| Formula | Symmetry | Case | Method | Remark | Result |
|---|---|---|---|---|---|
| NbCoGe | P63mc | - | optB86b-vdW | - | average DOS within approximately ±0.2 eV of the Fermi level 0.275 states/eV per atom |
| Zr2SnN | R3m | on the lattice of Ti2SnN | DFT (PBEsol) | - | average DOS within approximately ±0.2 eV of the Fermi level 0.292 states/eV per atom; Fermi-surface average of vF 7.077 10⁵ m/s; intraband plasma frequency ωp (isotropic average) 5.516 eV; Drude ħω_p (ab-plane component) 6.331 eV; Drude plasma energy ħω_p along the c axis 3.337 eV; ρ0λ averaged over transport directions 12.22 10⁻¹⁶ Ω m² |
| Fe3MnB2 | Fmm2 | - | DFT-LDA | - | calculated band gap 0.00 eV |
| platinum monosilicide | P4/nmm | - | TM | - | average DOS within approximately ±0.4 eV of the Fermi level 0.152 states/eV per atom |
| CsAg2RhF6 | R-3 | +0.8% uniaxial strain along [11-20] | DFT (r2SCAN) | - | lowest optical phonon frequency at Γ (imaginary shown as negative) 40.92 cm-1; average ε∞ 2.906; long-wavelength index of refraction (isotropic average) 1.705 |
| Cd2SnSiP4 | I-4 | +2.4% biaxial strain in the (110) plane, other dimensions held | HISS+SOC | - | calculated minimum direct band gap 2.018 eV |
| Mg2ZrSO3 | Cm | - | DFT (PBEsol) | - | transverse acoustic velocity vT in polycrystalline form 3.662 km/s; Debye characteristic temperature from elastic data 495.4 K |
| Ti5Ir3 | P4/mmm | - | HISS | - | calculated band gap 0.00 eV |
| Ta4GaSi | I422 | - | MACE-MPA-0 (machine-learned potential) | - | C44 99.12 GPa; isotropic Poisson ratio (VRH) 0.324; polycrystalline longitudinal sound velocity 4.946 km/s; transverse acoustic velocity vT in polycrystalline form 2.525 km/s; Debye characteristic temperature from elastic data 330.4 K |
| Cu3Au-type Pt3Cd | - | - | AM05 | - | mean atomic volume 15.7 A^3/atom |
| YScAl4 | F-43m | - | WC | - | average DOS within approximately ±0.2 eV of the Fermi level 0.640 states/eV per atom |
| Hf2GaO | Cm | - | MACE-MPA-0 (machine-learned potential) | doubtful: it relaxed to a cell whose proportions differ from the given one's by over 8% | mean atomic volume 15.8 A^3/atom |